formula, symmetry, system, theory, average outward movement of the atoms coordinating the defect site [Å], greatest distance moved by any host atom [Å]
SrRhAs, P63/mmc, "neutral As vacancy, 24-atom cell", DFT-r2SCAN, 0.144, 0.144